| Crystal | System | Functional | Remark | Result |
|---|---|---|---|---|
| 4H-SiC | native silicon interstitial, 4H polytype, charge +3, spin 1/2, about C3v symmetry, nucleus: C with 4 Si at 1.88 to 1.90 Å, 4.47 Å from the atom with the most spin | r²SCAN on HSE06 geometries | this charge is never the stable one; in a test radical the isotropic part was over 25% off the all-electron value | isotropic ¹³C hyperfine coupling a 5.89 MHz; axial ¹³C hyperfine coupling b (A∥ = a + 2b) 0.33 MHz |
| diamond (C) | defect pair of a substitutional oxygen impurity and a monovacancy, charge 0, spin 1, about C3v symmetry, nucleus: C with 4 C at 1.54 to 1.55 Å, 2.45 Å from the atom with the most spin, mean of 6 alike | DD-PBE0 on HSE06 geometries | - | isotropic ¹³C hyperfine coupling a 14.0 MHz; axial ¹³C hyperfine coupling b (A∥ = a + 2b) 1.95 MHz; net spin on the atom (in its Voronoi cell) 0.030 electrons |